First-principles data

crystal  symmetry  method  DOS within ~0.2 eV of E$_{F}$ [states/eV per atom]  degree of spin polarisation around E$_{F}$ [%]  maximum atom-resolved spin moment [μ_B]
Au$_{3}$MnTi$_{4}$  P4/mmm  v2-sregTM  0.748  10.50  0.661